DFT results

| Formula | Symmetry | Case | Theory | Remark | Result | observed |
|---|---|---|---|---|---|---|
| SiGe | Pmma | - | AM05 | - | computed min. direct gap 0.533 eV | - |
| orthorhombic ordered LuTa0.5Nb0.5O4 | No. 71 | uniaxial strain ∥ [001]: -1.2% | PBEsol | doubtful | conduction-band effective mass 0.93 m0 | - |
| ScIn2AlN4 | Pmmm | - | PET-OMat-S (machine-learned potential) | - | cell volume per atom 11.6 Å³ per atom | - |
| simple cubic Bi | - | - | PBE | - | cell parameter a 3.274 Å; crystallographic density Dx 9.887 g cm⁻³; mean nearest-neighbour (NN) spacing 3.274 Å; minimum first-shell coordination distance d_min of Bi 3.274 Å; first-shell Bi bond distance (max.) 3.274 Å | Bi (R-3m): density = 9.747 g/cm³ (at STP) |
| niobium selenide NbSe2 | - | nanosheet, ε = +2% along the shortest lattice translation, zero transverse strain | PBE | - | DOS near EF (about ±0.2 eV) 0.928 states/eV per atom; ΔE vs. the undeformed cell 3.354 meV per atom; uniaxial stress (tension positive) 1.653 N/m | - |
| CaAl2ZrO6 | P4/mmm | - | LDA | doubtful: it includes the strain energy of another functional's geometry | heat of formation -3.35 eV/atom | - |
| trigonal tantalum tungsten molybdenum sulfide TaWMoS6 | No. 156 | (0001) in-plane biaxial strain of -1.5% | rVV10 | - | computed energy gap 0.00 eV | - |
| tetragonal Ga2PN | No. 115 | - | PBE | - | heat of formation -0.21 eV/atom | - |